Computed values

Within TASK on r²SCAN geometries, AlSb:S (F-43m, N_S = 2.7×10²⁰ cm⁻³, 1.56% of Sb sites) (neutral dopants in a periodic supercell, lattice constants fixed at the undoped r2SCAN+rVV10 values, without SOC) (remark: not checked against measurements; its carriers are neither clearly free nor bound) is found to have a shift of the valence band maximum on doping, referenced to the host atomic cores of -0.021 eV, an unfolded spectral weight of the valence band maximum of 97 % and a S character of the VBM of 0.2 %.